{"formula": "Ca2Co4B4ON", "sg": "#65", "case": "+2.4% uniaxial strain along [100], other dimensions held", "xc": "CHGNet 0.3.0 (machine-learned potential)", "strain energy per atom [meV per atom]": 4.163, "uniaxial stress σ (positive in tension) [GPa]": 5.348}
{"formula": "Li7TaO6", "sg": "#146", "case": "-0.75% biaxial strain in the (11-20) plane", "xc": "r2SCAN", "strain energy per atom [meV per atom]": 0.643, "⟨σ_∥⟩ (tension positive) [GPa]": -1.508}
{"formula": "wurtzite beryllium oxide", "case": "+2% biaxial strain in the (10-10) plane, other dimensions held", "xc": "r2SCAN+D3(BJ)", "strain energy per atom [meV per atom]": 8.646, "⟨σ_∥⟩ (tension positive) [GPa]": 10.46}
{"formula": "wurtzite ZnS", "sg": "P63mc", "case": "+1% biaxial strain in the (10-10) plane", "xc": "PBEsol", "strain energy per atom [meV per atom]": 1.448, "⟨σ_∥⟩ (tension positive) [GPa]": 1.388}
{"formula": "YInSc2Al2N6", "sg": "#8", "case": "+1.5% shear strain between [001] and [010]", "xc": "PET-OMAD-S (machine-learned potential)", "strain energy per atom [meV per atom]": 1.155, "shear stress [GPa]": 2.240}
{"formula": "akimotoite (magnesium metasilicate)", "case": "+1.5% uniaxial strain along [1-100]", "xc": "PET-MAD-S 1.6 (machine-learned potential)", "strain energy per atom [meV per atom]": 2.303, "uniaxial stress σ (positive in tension) [GPa]": 5.578}
{"formula": "W2SO5", "sg": "#99", "case": "+1% biaxial strain in the (110) plane", "xc": "PBEsol", "remark": "doubtful: it relaxed to a cell whose proportions differ from the given one's by over 8%", "strain energy per atom [meV per atom]": 2.216, "⟨σ_∥⟩ (tension positive) [GPa]": 1.946}
{"formula": "InAlPAs", "sg": "#25", "case": "-3.6% biaxial strain in the (010) plane", "xc": "LDA", "strain energy per atom [meV per atom]": 27.73, "⟨σ_∥⟩ (tension positive) [GPa]": -5.200}
{"formula": "Ag (silver)", "sg": "#225", "case": "-2% uniaxial strain along [110]", "xc": "PET-MAD-S 1.6 (machine-learned potential)", "strain energy per atom [meV per atom]": 2.115, "uniaxial stress σ (positive in tension) [GPa]": -1.984}
{"formula": "Sn2Ge3S2Se3", "sg": "#160", "case": "-0.75% uniaxial strain along [0001]", "xc": "MACE-MPA-0 (machine-learned potential)", "strain energy per atom [meV per atom]": 0.045, "uniaxial stress σ (positive in tension) [GPa]": -0.061}
{"formula": "CuSiO3 (copper metasilicate)", "sg": "#51", "case": "-1.5% uniaxial strain along [010]", "xc": "PET-OMat-S+D3(BJ) (machine-learned potential)", "remark": "not the ground state", "strain energy per atom [meV per atom]": 2.528, "uniaxial stress σ (positive in tension) [GPa]": -4.687}
{"formula": "MgGaAlSeSTe2", "sg": "#1", "case": "+1.5% biaxial strain in the (010) plane, other dimensions held", "xc": "PBEsol", "strain energy per atom [meV per atom]": 3.249, "⟨σ_∥⟩ (tension positive) [GPa]": 1.223}
{"formula": "ordered CdS0.25Se0.75", "sg": "#160", "case": "-2% biaxial strain in the (0001) plane", "xc": "r2SCAN", "strain energy per atom [meV per atom]": 6.246, "⟨σ_∥⟩ (tension positive) [GPa]": -1.805}
{"formula": "NiPtAg2O4", "sg": "P2/m", "case": "+1.5% uniaxial strain along [010]", "xc": "PET-OMat-S (machine-learned potential)", "strain energy per atom [meV per atom]": 1.524, "uniaxial stress σ (positive in tension) [GPa]": 2.341}
{"formula": "ordered Sn0.25Si0.75", "sg": "#115", "case": "+3% uniaxial strain along [100]", "xc": "GFN1-xTB (tight binding)", "strain energy per atom [meV per atom]": 5.594, "uniaxial stress σ (positive in tension) [GPa]": 2.561}
{"formula": "Ga5P4Sb", "sg": "Imm2", "case": "-0.5% biaxial strain in the (100) plane", "xc": "GFN1-xTB (tight binding)", "strain energy per atom [meV per atom]": 0.504, "⟨σ_∥⟩ (tension positive) [GPa]": -0.693}
{"formula": "Ag2AsS3", "sg": "Imm2", "case": "-4.5% biaxial strain in the (100) plane", "xc": "LDA", "remark": "doubtful", "strain energy per atom [meV per atom]": 23.81}
{"formula": "Cs2KRbPt2C4", "sg": "Cm", "case": "-3% biaxial strain in the (010) plane", "xc": "r2SCAN", "strain energy per atom [meV per atom]": 27.77, "⟨σ_∥⟩ (tension positive) [GPa]": -5.677}
{"formula": "Cs2K2Mg4SbAs3", "sg": "#107", "case": "+1.5% biaxial strain in the (001) plane, other dimensions held", "xc": "optB88-vdW", "strain energy per atom [meV per atom]": 2.672, "⟨σ_∥⟩ (tension positive) [GPa]": 0.925}
{"formula": "GaBNAs", "sg": "#187", "case": "-2% biaxial strain in the (0001) plane", "xc": "PET-OMAD-S+D3(BJ) (machine-learned potential)", "remark": "doubtful: it relaxed to a cell whose proportions differ from the given one's by over 8%", "strain energy per atom [meV per atom]": 21.18, "⟨σ_∥⟩ (tension positive) [GPa]": -11.89}
{"formula": "PbCd3S4", "sg": "#8", "case": "+3% biaxial strain in the (100) plane, other dimensions held", "xc": "r2SCAN", "strain energy per atom [meV per atom]": 13.88, "⟨σ_∥⟩ (tension positive) [GPa]": 2.660}
{"formula": "InGa4P2As3", "sg": "R3m", "case": "+1.2% biaxial strain in the (0001) plane", "xc": "r2SCAN+rVV10+SOC", "strain energy per atom [meV per atom]": 3.389, "⟨σ_∥⟩ (tension positive) [GPa]": 1.964}
{"formula": "Mg2NiN2", "sg": "#12", "case": "+3% biaxial strain in the (001) plane, other dimensions held", "xc": "PET-MAD-S 1.6 (machine-learned potential)", "strain energy per atom [meV per atom]": 17.75, "⟨σ_∥⟩ (tension positive) [GPa]": 7.442}
{"formula": "CaMg5Se6", "sg": "#12", "case": "-1% biaxial strain in the (100) plane", "xc": "PBEsol", "strain energy per atom [meV per atom]": 1.693, "⟨σ_∥⟩ (tension positive) [GPa]": -1.305}